DFT results

We ran CCSD(T)//PBE0-D3(BJ) on the gas-phase reaction Sn(tBu)(NMe2)3 → SnH(NMe2)3 + Me2C=CH2 (remark: not checked against measurements) and found that its reaction enthalpy at 298 K is 92.3 kJ/mol.
When a substitutional Zn impurity at the Ge site (Zn(Ge)) in α-quartz GeO₂ (best-case growth conditions for incorporation, μ_Zn = -2.55 eV and μ_Ge = -3.08 eV with the elemental standard states as zero) is calculated with r²SCAN with HSE06 band edges (remark: not checked against measurements), the defect formation energy of the -2 charge state for EF at the valence band edge is 10.44 eV.